- rock-salt GaTe: r2SCAN+rVV10, from the optical spectrum conduction-electron plasma energy 7.76 eV
- Cs₃Sn₂H₄F₇ (C2/m, no. 12): r2SCAN+rVV10 peak separation of the ¹¹⁹Sn quadrupole doublet 3.80 mm/s